Mg3ZnGe2Si2O12 [P1] by r²SCAN => avg. distance from Zn to its 6 NNs 2.106 Å
Sc3RuGa2Al2Zn [Amm2] by r²SCAN => avg. distance from Zn to its 6 NNs 2.650 Å